Computed values

compound  symmetry  system  theory  remark  result
Pd8SSi2  P-1  neutral Pd vacancy (13-fold site), 33-atom supercell, referenced to the pure elements  DFT (r2SCAN)  -  energy of formation 1.0 eV
As2Ga5N2Sb  R3m  Ge incorporated on the As sublattice (site 1 of 2), site fraction 1/8  r2SCAN+D3(BJ)-ATM  -  energy of substitution 1.1 eV
Sb3Sc4Se  Cmmm  neutral Sc self-interstitial, 32-atom supercell, referenced to the pure elements  r2SCAN+SOC  doubtful: it includes the strain energy of another functional's geometry  energy of formation 2.9 eV
SrPd2Bi  Pna21  (100) surface, 11.6 Å film  DFT (r2SCAN)  -  ⟨dNN⟩ 2.817 Å; film thickness measured between the outermost atomic centers 10.71 Å; minimum nearest-neighbour distance 2.677 Å
(110) Fe5PdPt4 surface  P4/mmm  5.7 Å thick layer  DFT (r2SCAN)  -  work function Φ 4.8 eV
(100) AuCuZr surface  I4mm  8.5 Å thick layer  r2SCAN+SOC  -  mean density of states in a window of roughly ±0.2 eV centred on EF 0.636 states/eV per atom
Ag2Ga2SSe3  P1  -  DFT-LDA  -  theoretical electronic band gap 0.0 eV
GdS2  P2_1/c  -  DFT (PBEsol)  -  cell volume per atom 20 Å^3/atom
AuPd6Zn2  -  slab model of the (010) surface, ~11 Å slab cut parallel to {001} of the tetragonal parent structure, with Ni occupying the outermost Pd sites  DFT (r2SCAN)  -  theoretical electronic band gap 0.0 eV
O7V3  Pmmn  neutral vanadium vacancy (8-fold site), 40 atoms/cell  DFT-LDA  -  net μ_spin per cell 1 μ_B; largest on-site spin moment 0.654 μ_B
AgCuAu2Sn2  Cmme  (110) surface, 8.0 Å film  DFT (r2SCAN)  -  surface energy γ 0.6 J/m2
HfLaN3Nb  P2_1/m  -  DFT (PBEsol)  -  bulk modulus B 227 GPa
(110) MoTiV2 surface  Fm-3m  8.6 Å thick layer  v2-sregTM  -  mean density of states in a window of roughly ±0.2 eV centred on EF 1.663 states/eV per atom
MgRuO4  -  (001) film, about 10 Å thick (on the ordered crystal's own axes), with Se for the outermost O  DFT (PBEsol)  -  net spin moment 0.1 μB per atom
Al3As5In3P  P1  neutral Al self-interstitial, 36-atom supercell, referenced to the pure elements  hybrid DFT (HSE06)  doubtful: it includes the strain energy of another functional's geometry  energy of formation 3.6 eV
BaIr2Sn2  I4/mmm  neutral Sn vacancy, 25 atoms/cell  DFT (PBEsol)  -  mean density of states in a window of roughly ±0.4 eV centred on EF 0.556 states/eV per atom